DFT results

formula  system  method  remark  result
fluorinated monoclinic HfO2(-111) with 18.3 × 10¹⁴ F atoms/cm²  one impact of a neutral 25 eV Ne atom, incident along the normal, on a line that passes 1.14 Å from F 1.0 Å above the top and 1.30 Å from Hf 0.5 Å below the top, slab at 0 K, at the moment of the greatest force on the projectile  r2SCAN molecular dynamics  one trajectory, not a mean  net force on the projectile 22.3 eV/Å; r_NN(projectile–F) 1.48 Å; vertical distance of the projectile below the host's top atom (negative above it) -1.57 Å; kinetic energy E_kin of the bombarding particle 17.39 eV
pristine MgO(100)  one impact of a neutral 50 eV Ar atom, incident along the normal, aimed at a point 0.1 Å from the middle of the widest gap between the top atoms, on a line that passes 1.40 Å from O at the top and 1.45 Å from Mg at the top, slab at 0 K, at the moment of the greatest force on the projectile  r2SCAN molecular dynamics  one trajectory, not a mean  net force on the projectile 30.3 eV/Å; r_NN(projectile–Mg) 1.69 Å; vertical distance of the projectile below the host's top atom (negative above it) -0.67 Å
amorphous SiO2 with 2.1 OSiMe3 and 2.1 OH per nm²  one impact of a neutral 50 eV Ar atom, incident along the normal, on a line that passes 1.65 Å from H 1.5 Å above the top and 0.92 Å from O 1.2 Å below the top, slab at 0 K, at the moment of the greatest force on the projectile  r2SCAN molecular dynamics  one trajectory, not a mean; a learned potential made the glass  net force on the projectile 30.7 eV/Å; r_NN(projectile–O) 1.58 Å
bare W(110)  one impact of a neutral 75 eV Ar atom, incident along the normal, on a line that passes 0.87 Å from W at the top and 0.84 Å from W 2.1 Å below the top, slab at 0 K, at the moment of the greatest force on the projectile  r2SCAN molecular dynamics  one trajectory, not a mean  net force on the projectile 140.7 eV/Å; r_NN(projectile–W) 1.36 Å; vertical distance of the projectile below the host's top atom (negative above it) -0.84 Å; kinetic energy E_kin of the bombarding particle 29.87 eV
a-Al2O3 with F (reconstructed)  one impact of a neutral 5 eV H atom, incident along the normal, on a line that passes 1.32 Å from F 0.7 Å above the top and 1.45 Å from Al 0.5 Å below the top, slab at 0 K, at the moment of the greatest force on the projectile  r2SCAN molecular dynamics  one trajectory, not a mean; a learned potential made the glass  net force on the projectile 7.1 eV/Å; r_NN(projectile–O) 0.90 Å; vertical distance of the projectile below the host's top atom (negative above it) 0.59 Å; kinetic energy E_kin of the bombarding particle 2.17 eV
bare TiN(100)  one impact of a neutral 35 eV Ar atom, incident along the normal, aimed at a point 0.1 Å from the highest Ti atom, on a line that passes 0.10 Å from Ti 0.2 Å below the top and 0.10 Å from N 2.2 Å below the top, slab at 0 K, at the moment of the greatest force on the projectile  r2SCAN molecular dynamics  one trajectory, not a mean  net force on the projectile 73.3 eV/Å; r_NN(projectile–Ti) 1.43 Å; vertical distance of the projectile below the host's top atom (negative above it) -1.13 Å; kinetic energy E_kin of the bombarding particle 7.48 eV
Si(100)-(2×1):Cl with one Cl per dimer Si atom  one impact of a neutral 25 eV H atom, incident along the normal, aimed at a point 0.1 Å from the highest Si atom, on a line that passes 0.75 Å from Cl 1.9 Å above the top and 0.10 Å from Si at the top, slab at 0 K, at the moment of the greatest force on the projectile  r2SCAN molecular dynamics  one trajectory, not a mean  net force on the projectile 67.4 eV/Å; r_NN(projectile–Si) 0.79 Å; kinetic energy E_kin of the bombarding particle 9.84 eV
Si0.5Ge0.5(100)-(2×1), with one H on each dimer atom  one impact of a neutral 25 eV Ar atom, incident along the normal, on a line that passes 0.67 Å from H 1.4 Å above the top and 1.18 Å from Ge at the top, slab at 0 K, at the moment of the greatest force on the projectile  r2SCAN molecular dynamics  one trajectory, not a mean  net force on the projectile 11.7 eV/Å; r_NN(projectile–Ge) 1.92 Å; vertical distance of the projectile below the host's top atom (negative above it) -0.77 Å; kinetic energy E_kin of the bombarding particle 12.74 eV
self-supported h-BN sheet one atomic layer thick  one impact of a neutral 25 eV Ar atom, incident along the normal, on a line that passes 0.71 Å from B at the top and 0.73 Å from N at the top, slab at 0 K, at the moment of the greatest force on the projectile  r2SCAN molecular dynamics  one trajectory, not a mean  net force on the projectile 26.7 eV/Å; r_NN(projectile–B) 1.49 Å; vertical distance of the projectile below the host's top atom (negative above it) -1.13 Å; kinetic energy E_kin of the bombarding particle 6.35 eV
free sheet of graphene  one impact of a neutral 5 eV F atom, incident along the normal, aimed at a point 0.1 Å from the highest C atom, on a line that passes 0.10 Å from C at the top and 1.36 Å from C at the top, slab at 0 K, at the moment of the greatest force on the projectile  r2SCAN molecular dynamics  one trajectory, not a mean  net force on the projectile 31.3 eV/Å; r_NN(projectile–C) 1.10 Å; vertical distance of the projectile below the host's top atom (negative above it) -1.19 Å